| Formula | Space group | System | Method | Remark | Result |
|---|---|---|---|---|---|
| Sb7AsS12 | Pm | - | PBE+D3(BJ) | doubtful | harmonic mean of the directional hole effective masses 0.744 m₀ |
| C14 Laves phase Be2Cr(10-10) | - | film 7.3 angstroms in thickness | LDA | doubtful | WF 4.89 eV |
| Sc3In2N5 | Immm | (010) surface, 9.1 Å film | GGA-PBEsol | - | electron affinity (EA) 3.18 eV |
| indium phosphide (InP) | - | (110) thin film, thickness of about 8 Å, with substitution of the outermost P by As | GGA-PBEsol | - | electron affinity (EA) 3.85 eV |